Calculated properties

When monoclinic P21/c HfO2 with 6.25% cation-site Ca doping and 3.12% of O sites vacant for charge compensation (clamped to the polar phase's (111) plane at +2% biaxial strain, in its own lowest orientation, one quasi-random Hf30Ca2O62 cell) is calculated with r2SCAN+rVV10, the volume per cation site is 33.60 Å³ and the mean in-plane stress (positive if tensile) is -2.6 GPa. We ran r2SCAN+rVV10 on rock salt AlN with Mg on 25% of the cation sites and Ti on 25% of the cation sites (stress-free, one quasi-random Al24Mg12Ti12N48 cell) and found that its volume per cation site is 17.97 Å³. We ran r2SCAN+rVV10 on wurtzite AlN with Mg on 25% of the cation sites and Si on 25% of the cation sites (stress-free, one quasi-random Al24Mg12Si12N48 cell, uniform polarization reversal through the layered hexagonal structure) and found that its volume per cation site (at the transition state) is 19.71 Å³, its c/a ratio (at the transition state) is 1.268 and its calculated band gap (at the transition state) is 2.70 eV. When Gd,Ge-codoped polar orthorhombic (Pca2_1) Hf0.5Zr0.5O2 with Gd on 6.25% and Ge on 3.12% of the cation sites and compensating vacancies on 1.56% of the O sites (stress-free, one quasi-random Zr15Hf14Gd2GeO63 cell, uniform polarization reversal through the tetragonal structure) is calculated with r2SCAN+rVV10 (remark: 4f levels left out), the volume per cation site (at the transition state) is 33.88 Å³ and the calculated band gap (at the transition state) is 4.12 eV. We ran r2SCAN+rVV10 on AlN (wurtzite), B content 8.33% and Lu content 8.33% of cation sites (stress-free, one quasi-random Al40B4Lu4N48 cell) and found that its volume per cation site is 20.85 Å³, its c/a ratio is 1.585 and its mean internal parameter u is 0.3829. When aluminum and phosphorus co-doped tetragonal-phase Hf0.5Zr0.5O2 (P42/nmc), at 9.38% and 9.38% of cation sites, respectively (stress-free, one quasi-random Hf13Zr13Al3P3O64 cell) is calculated with r2SCAN+rVV10 (remark: the tetragonal cell is distorted, and is tetragonal only on average), the volume per cation site is 32.67 Å³. We ran r2SCAN+rVV10 on polar orthorhombic (Pca21) ZrO2 with Y on 12.5% of the cation sites and Mo on 6.25% of the cation sites (stress-free, one quasi-random Zr26Y4Mo2O64 cell, uniform polarization reversal with oxygen crossing the cation planes, through Pbcm) and found that its volume per cation site (at the transition state) is 33.63 Å³ and its calculated band gap (at the transition state) is 1.53 eV. We ran r2SCAN+rVV10 on ZrO2 in the tetragonal P42/nmc structure with Er replacing 18.8% of the cations, charge-balanced by vacancies on 4.69% of the O sites (stress-free, one quasi-random Zr26Er6O61 cell) (remark: nearer to cubic than to tetragonal) and found that its volume per cation site is 33.91 Å³.